Computed values

Si2Cl6 adsorbed on hydroxylated β-Ga2O3(010), with 5.8 terminal OH and 5.8 bridging OH per nm² (coverage 0.73 per nm², intact) was studied in r²SCAN+rVV10 (remark: partly dissociated, with a bond stretched by over 18%; at best metastable, as a reacted form is lower in r2SCAN+rVV10; a bond of the surface opens), where its shortest bond from adsorbate Si to surface O equals 1.62 Å, its shortest hydrogen bond (O-H···Cl, from the surface's H to the acceptor) equals 1.97 Å, its largest change in Si-Cl bond length on adsorption equals 0.382 Å and its largest change in Si-Si bond length on adsorption equals 0.035 Å.
Within r²SCAN+rVV10, SiH2Cl2/α-Al2O3(0001), hydroxylated (terminal OH: 5.1 nm⁻², bridging OH: 5.1 nm⁻²) (non-dissociative adsorption, θ = 0.73 nm⁻²) (remark: at best metastable, as a reacted form is lower in r2SCAN+rVV10) is found to have a shortest bond from adsorbate Si to surface O of 1.75 Å, a shortest hydrogen bond (O-H···Cl, from the surface's H to the acceptor) of 2.18 Å, a largest change in Si-Cl bond length on adsorption of 0.282 Å and a largest change in Si-H bond length on adsorption of -0.010 Å.